crystal; space group; theory; volume per atom [A^3/atom]
SrTeSe3; #62; r2SCAN+rVV10; 26.9
Ti3MnSb2; P4/nmm; r²SCAN; 19.2
MgZr3N4; I4/mmm; r²SCAN; 11.7
La3O3(O2)2; P21/m; r²SCAN; 14.9
SrAg2GeS4; I222; HSE06+D3; 21.4
FeAg2O4; #227; r²SCAN; 12.6
WNdN3; #29; r²SCAN; 12.7
Ti3N2S3; Cmcm; HSE; 22.7